{"compound": "NbMoIr6", "space_group": "P-6m2", "method": "r2SCAN+rVV10", "computed electronic band gap [eV]": 0.00}
{"compound": "PdFe", "space_group": "R-3m", "method": "MACE-MPA-0 (machine-learned potential)", "bulk modulus B [GPa]": 164}